Nb₃Ta₁₀ (No. 2) by DFT (r2SCAN) -> volume 18.1 Å^3/atom